First-principles data

Calculations on ordered MgTe0.75S0.25 [Cm, #8] with r2SCAN yield a transverse speed of sound in a polycrystal of 2.058 km/s and an elastic Debye temperature of 220.0 K.
Calculations on FrRbCu2Te2 [Cm] with PBEsol yield a transverse speed of sound in a polycrystal of 1.248 km/s and an elastic Debye temperature of 129.3 K.
With r2SCAN, we obtain for ordered K0.5Na0.5Li2AgI4 [Cm, #8] a transverse speed of sound in a polycrystal of 0.828 km/s and an elastic Debye temperature of 83.62 K.
Calculations on Ta4V4GaGe3 [P2/m] with r2SCAN yield a transverse speed of sound in a polycrystal of 3.042 km/s and an elastic Debye temperature of 409.0 K.
With PET-OMat-S (machine-learned potential), we obtain for Ba4Zn2BiSb3 [Cm] a transverse speed of sound in a polycrystal of 1.615 km/s and an elastic Debye temperature of 159.5 K.
With PBEsol, we obtain for Nb3AgHg [Fmm2] a transverse speed of sound in a polycrystal of 2.287 km/s and an elastic Debye temperature of 292.5 K.
With r2SCAN, we obtain for Au4PtPdCa [I-4m2, #119] a transverse speed of sound in a polycrystal of 1.597 km/s and an elastic Debye temperature of 202.8 K.
With r2SCAN, we obtain for GaIn3PdSr [Cm, #8] a transverse speed of sound in a polycrystal of 1.956 km/s and an elastic Debye temperature of 227.1 K.